Computed values

Calculations on randomly placed Ta atoms on Mo sites in Mo in Im-3m, No. 229 (12.0 per 100 lattice sites) with PBEsol yield a ρ of 11.4 g/cm^3 and a volume change relative to the perfect crystal with the same number of lattice sites (uncertainty at least 0.5 percentage points) of 1.5 %. Calculations on an O atom (bonded to 3 In; 3.19 Å from the defect) at interstitial H (charge -1; as a hydroxyl; nearest metals Zn at 2.3 Å, Zn at 2.5 Å, In at 2.8 Å, Zn at 3.3 Å and In at 3.3 Å) in amorphous indium-zinc oxide (1:1 In:Zn) with r2SCAN (remark: such values missed their lab check; a learned potential made the glass; it may ionize in a larger cell; metals trap two of the electrons, and in HSE06 such forms are almost never as stable as charge +1) yield a ¹⁷O quadrupolar coupling constant C_Q of 5.24 MHz and a quadrupolar asymmetry parameter ηQ of 0.24.